Simulation summary

tetragonal La4Sb3Te in I4/mmm; r2SCAN+rVV10; states at the Fermi level per eV per atom of its element (La 5d) 0.42; states at the Fermi level per eV per atom of its element (La 4f) 0.065; states at the Fermi level per eV per atom of its element (Sb 5s) 0.001; states at the Fermi level per eV per atom of its element (Sb 5p) 0.074; states at the Fermi level per eV per atom of its element (Te 5s) 0.001; states at the Fermi level per eV per atom of its element (Te 5p) 0.038
monoclinic AgS2Cl in C2/m; r2SCAN+rVV10; electrons per atom (filled shells, Ag 4d) 9.8; band centre from the valence band top (filled shells, Ag 4d) -3.12 eV; electrons per atom (filled shells, S 3p) 4.1; electrons per atom (filled shells, Cl 3p) 5.6; band centre from the valence band top (filled shells, Cl 3p) -2.83 eV